According to PBEsol, Mg3PI3 in Pm (remark: doubtful) has a hole effective mass (harmonic mean over directions) of 0.621 m0. According to PBEsol, Pt5Al in No. 189 (in the Pt5In lattice) has a density of states within about 0.2 eV of the Fermi energy of 1.052 states/eV per atom. At the PBE0-1/3 level, ordered Ba2ZnSb1.5P0.5 in No. 8 shows a computed direct band gap of 2.106 eV. According to HISS, SbSO in No. 139 (uniaxially strained by +1% along [110]) has a cell volume per atom of 17.2 A^3/atom. At the r2SCAN-L level, Zr3O in P6322 shows a density of states within about 0.2 eV of the Fermi energy of 0.685 states/eV per atom. According to HSEsol, ordered LaRuGe0.5Si0.5 in No. 99 (P = 4 GPa) has a computed bandgap energy of 0.00 eV. At the PET-OMat-S (machine-learned potential) level, Al3PSb2 in Imm2 (+3% biaxial strain in the (001) plane) shows a lattice thermal conductivity at room temperature, averaged over x, y and z of 26.01 W/(m·K) and a direction-averaged lattice contribution to the thermal conductivity at room temperature with every element isotopically pure of 26.55 W/(m·K). At the HSE06 level, Ca4Au4BiSb3 in No. 215 shows a frequency of the lowest Γ-point optical mode (negative values denote imaginary frequencies) of 51.27 1/cm. At the PBEsol level, Ti3Pd2Zn in No. 99 shows a stiffness matrix element C13 of 140.1 GPa, a stiffness matrix element C33 of 163.4 GPa, a stiffness matrix element C44 of 83.01 GPa, a maximum site-projected spin moment of 0.386 Bohr magnetons, a Drude ħω_p (rms average over x, y and z) of 2.988 eV and a Drude ħω_p (ab-plane component) of 3.196 eV. According to HSE06, Na3Ta2BiO9 in P-3m1 has a computed direct band gap of 3.969 eV. According to PBEsol+DMFT, V in Im-3m has a largest lasting magnetic moment of any d shell in the paramagnetic regime of 0.327 Bohr magnetons, a maximum short-time (τ = 0) d-shell moment of 1.928 Bohr magnetons and a m*/m_band of 1.350. According to r²SCAN, Ba2CaTa2O8 in No. 166 (remark: doubtful: two programs disagree under PBEsol) has a lattice parameter c of 20.73 Å. At the AK13 level, PbZnSeTe in Cc shows a computed direct band gap of 2.037 eV. According to HSE06, CsRbSn2O3 in R-3m has a frequency of the lowest Γ-point optical mode (negative values denote imaginary frequencies) of 44.61 1/cm. At the r²SCAN level, Cd3SbBr2Cl in No. 6 (remark: without LO-TO splitting) shows a highest-frequency Γ mode without LO–TO splitting of 235 1/cm. At the PBEsol level, ordered Cd0.4Zn0.6S in No. 119 shows a frequency of the lowest Γ-point optical mode (negative values denote imaginary frequencies) of 46.13 1/cm, an ε∞ (isotropic average) of 6.252, a polarization-averaged long-wavelength refractive index of 2.501 and a Δn (ne − no) of 0.016. At the r²SCAN level, RbK4AuBi2 in No. 166 shows a conduction-band effective mass of 0.17 m0. At the HISS level, CuFe2IO6 in No. 146 shows a cell volume per atom of 11.6 A^3/atom. At the r²SCAN level, BaScTe3 in No. 12 (remark: doubtful: it relaxed to a cell whose proportions differ from the given one's by over 8%) shows a conduction-band effective mass of 0.55 m0. According to LDA, V4SiTe8 in F-43m has a density of states within about 0.4 eV of the Fermi energy of 0.695 states/eV per atom, a spin polarization ratio near the Fermi energy of 0.62 % and a maximum site-projected spin moment of 0.755 Bohr magnetons. According to HSE06, Cs2Al2P2S in No. 12 (-1% biaxial strain parallel to (001)) has a maximum first-shell Cs–neighbour separation r_max of 3.375 Å and an ε⊥ (normal to the (001) plane) of 0.652 %. According to HSE06, ZnSnSbBi in No. 160 has a density of states within about 0.2 eV of the Fermi energy of 0.124 states/eV per atom. According to mBEEF, Be4MgSe4Te in No. 44 has a hole effective mass (harmonic mean over directions) of 0.499 m0. According to MACE-MPA-0 (machine-learned potential), BaSrSi4 in F-43m has a frequency of the lowest Γ-point optical mode (negative values denote imaginary frequencies) of 106.8 1/cm. According to PBEsol, Na2BeGeSe3S in No. 1 (-1.5% biaxial strain parallel to (001)) has a frequency of the lowest Γ-point optical mode (negative values denote imaginary frequencies) of 61.38 1/cm, an ε∞ (isotropic average) of 5.854 and a polarization-averaged long-wavelength refractive index of 2.420. At the PBEsol+SOC level, TaPd3 in No. 59 (in the TaNi3 lattice) shows a density of states within about 0.2 eV of the Fermi energy of 0.424 states/eV per atom. At the HSE06 level, ordered Hg0.75Mg0.25S in No. 215 shows a computed bandgap energy of 1.36 eV. According to EAM (force field), FeMoAl in No. 164 (remark: not the ground state; doubtful: it relaxed to a cell whose proportions differ from the given one's by over 8%) has a polycrystalline shear modulus in the Voigt-Reuss-Hill approximation of 45.17 GPa, a Hill-averaged Young's modulus of 120.5 GPa, a stiffness matrix element C11 of 192.2 GPa, a stiffness matrix element C12 of 89.45 GPa, a stiffness matrix element C13 of 75.91 GPa and a stiffness matrix element C33 of 223.1 GPa. According to PET-OMat-S (machine-learned potential), Pt3Pd3Ag3CdIn2 in Cmm2 has a frequency of the lowest Γ-point optical mode (negative values denote imaginary frequencies) of 62.24 1/cm. At the SevenNet-l3i5 (machine-learned potential) level, CaGaH5 in No. 4 (+1% biaxial strain parallel to (001)) shows an average in-plane stress (tensile positive) of 0.463 GPa. According to SCAN+rVV10, SbAsS2F2 in No. 31 has a computed direct band gap of 1.536 eV. According to EAM (force field), FeCo4Ni in No. 156 (remark: without LO-TO splitting) has a highest-frequency Γ mode without LO–TO splitting of 313 1/cm.